When an O atom (bonded to 2 In and 1 Ga; 2.95 Å from the defect) at an O vacancy (charge 0; the missing O was bonded to 3 In; nearest metals In at 1.6 Å, In at 1.8 Å, In at 2.3 Å, Ga at 3.6 Å and In at 3.8 Å) in amorphous In-Ga oxide (In:Ga = 3:1) is calculated with HSE06 on r2SCAN geometries (remark: such values missed their lab check; a learned potential made the glass), the quadrupole coupling C_Q of ¹⁷O is 6.59 MHz.
When a Cl atom (bonded to Mo; one of 2 alike) of intact adsorbed MoO2Cl2 on AlN(10-10), with one OH on each top Al and one H on each top N (coverage 1.08 per nm²) is calculated with PBEsol ΔSCF on r2SCAN+rVV10 geometries (remark: its lab check passed, but had no case like this; the surface is metastable, as it has a lower form), the core-level Cl 2p3/2 binding energy (from the vacuum level of the adsorbate-free surface, calibrated to one measured line) is 203.46 eV.
We ran LC-ωPBE-D3(BJ)/SMD//B3LYP-D4 on the aqueous cleavage of the Al-N bond of AlF2(H2O)-NHAl(OH)2(H2O) (a cluster model of AlN) by HF2⁻ (3 further explicit waters, etchant at 1 mol/L, a path on which the metal first binds the new group) (remark: this method missed its lab check; the change with temperature is unreliable; the metal has fewer neighbors than in many solids, so may react far more easily than its film; the metal may hold too few waters; ωB97M-V's barriers on metals are below measured ones; forms with a further bridge, which can be much lower, were left out) and found that its log10 of the Eyring rate per bond in s⁻¹ (80 °C, 1 mol/L of etchant) is 7.4.
We ran r²SCAN on the H–Ba complex (H_i–Ba_Hf) in monoclinic HfO2 (total magnetic moment 1 μB for q = 0 and 0 μB for q = -1, metastable configuration at q = -1) (remark: one charge is never the lowest (negative U); the host also self-traps holes; from an extrapolated curve; such barriers missed their lab check, and real ones can be far lower) and found that its classical capture barrier from the configuration-coordinate curves (hole capture at charge -1) is 0.01 eV and its Marcus capture barrier (hole capture at charge -1) is 0.04 eV.
We ran ωB97M-V/C-PCM//B3LYP-D4 on the aqueous-phase Si–N bond cleavage of Si(OSiH3)(NH2)2–NHSiH3 (silicon oxynitride cluster) by HF alongside HCl (3 additional explicit water molecules, 1 M preassociated etchant, associative pathway) (remark: this method missed its lab check) and found that its Gibbs energy of the reactant complex relative to the separated reactants (25 °C) is -34.0 kJ/mol, its Gibbs energy of the first transition state relative to the separated reactants (Si-F forms and 4 H transfers, 25 °C) is -11.8 kJ/mol, its Gibbs energy of the first intermediate relative to the separated reactants (adduct, 25 °C) is -98.3 kJ/mol, its Gibbs energy of the second transition state relative to the separated reactants (Si-O forms, 25 °C) is -73.1 kJ/mol, its Gibbs energy of the second intermediate relative to the separated reactants (adduct, 25 °C) is -106.3 kJ/mol and its Gibbs energy of the third transition state relative to the separated reactants (3 H transfers, 25 °C) is -70.5 kJ/mol.
We ran rev-vdW-DF2//r2SCAN+rVV10 on the reaction Ge* + 2 Al(CH3)3(g) → [2 Al in Ge's place, with 2 CH3 adsorbed]* + Ge(CH3)4(g) at a top Ge atom (originally bonded to 5 O) on bare (110) surface of rutile GeO2 (1.43 nm² surface cell) (remark: not checked against measurements; a state may be metastable; sensitive to the slab's thickness) and found that its reaction energy of the conversion is -8.43 eV.
When substitutional N on an O site near the amorphous SiO2/amorphous InGaZnO4 interface (site in the amorphous SiO2 film, 5.5 Å off interface 1, CN = 2 (Si)) is calculated with HSE (remark: one site in one model; this method missed its lab check), the isotropic N-14 hyperfine coupling of the atom with the most spin (charge state 0) is 24.5 MHz.
We ran HISS + transition-state theory with a kT/h prefactor on a regular Al-O bond near the interface of SiO2 on the polar faces of Al0.25Ga0.75N (0.1 Å into the amorphous SiO2 from interface 1, the metal face, (0001), of Al0.25Ga0.75N against SiO2, total charge 0, reaction: Al-O + H2 → Al-H + H-O) (remark: one path at one site in one model; the reactants have a lower arrangement; not checked against measurements) and found that its log10 of the zero-point-corrected forward rate per second (at 125 °C) is 5.5 and its log10 of the zero-point-corrected forward rate per second (at 400 °C) is 8.7.